Computed values

non-crystalline InGaZnO4, O atom (bonded to 2 In and 2 Zn; 3.57 Å from the defect) at an O vacancy holding one H (charge +1; as H on metal; the missing O was bonded to 3 In and 1 Zn; nearest metals Zn at 1.8 Å, In at 2.1 Å, In at 2.4 Å, In at 2.5 Å and Ga at 3.6 Å) / LAK on r2SCAN geometries (remark: such values missed their lab check; a learned potential made the glass) / oxygen-17 quadrupolar coupling C_Q 3.04 MHz
Sc (space group P63/mmc), slip by 1/3[-12-10] on (10-10) / r²SCAN / magnitude of the slip vector 3.329 angstrom
single S dopant replacing a host atom 2.1 Å under the Ru(0001) surface / BEEF-vdW on rescaled rev-vdW-DF2 geometries (remark: the same calculation in rev-vdW-DF2 missed its lab check on pure metals) / incorporation energy of S in place of Ru (vs. gaseous H2S less H2 for S, crystalline Ru for the removed atom) 1.91 eV / segregation energy E_seg with respect to the same type of site at a depth of 4.2 Å (negative if this site is favoured) -0.05 eV
Cl-covered GaAs(110) at a coverage of 5.9 Cl atoms/nm², starting from the clean surface, lateral cell area of 1.35 nm² / r2SCAN+rVV10 (remark: a rebuilt layer, which a real surface needn't reach; from a provisional projection) / mean pre-modification ICOHP of the unbroken back bonds to As for a lifted surface Ga atom that binds 2 added Cl -5.55 eV / ICOHP_avg of retained Ga–As back bonds following the modification step (lifted surface Ga coordinated by 2 introduced Cl) -4.73 eV
skutterudite SrRu4Sb12, r2SCAN-relaxed structure / GGA-PBEsol / Sharvin conductance per unit area through the (001) plane 0.145 ×10¹⁵ S/m² / Sharvin conductance per unit area through the (110) plane 0.151 ×10¹⁵ S/m² / Sharvin conductance per unit area through the (111) plane 0.154 ×10¹⁵ S/m²
wurtzite gallium nitride (space group P6_3mc), P incorporated on the N sublattice (P_N), charge 0, C3v symmetry, local vibrational mode: the highest of 2, 2-fold degenerate, in a phonon gap / RPBE at r2SCAN's lattice (remark: its lab check passed, but had no case like this) / harmonic frequency ω 475 1/cm
the reaction CCHCHCHC* → CCHCHCC* + H* on Cu(111) / harmonic transition-state theory on optB88-vdW//rev-vdW-DF2 (remark: the same calculation in rev-vdW-DF2 missed its lab check on barriers; a much lower path may exist) / lg(k_fwd/s⁻¹) at 200 °C -4.3 / lg(k_fwd/s⁻¹) at 300 °C -1.1 / lg(k_fwd/s⁻¹) at 400 °C 1.1 / lg(k_rev/s⁻¹) at 300 °C, site-normalised, unit coverages 3.0
amorphous SiO2 with 4.1 OH per nm², Si atom (in C6H16NSi; bonded to 2 H and N, and to O of the surface) of reacted SiH3(NiPr2) (split into C6H16NSi (on O) and H (on Si)), coverage 0.69 per nm² / r2SCAN on r2SCAN+rVV10 geometries (remark: one small patch, and a learned potential made the glass; the surface is metastable, as it has a lower form; other products may be lower) / Q_Bader of Si (ground state) 2.88 e / atoms-in-molecules (AIM) charge on Si with the core vacancy present and its charge counted 2.45 e / Bader electrons gained by the adsorbate upon core-hole creation (overestimates the charge transfer) 0.23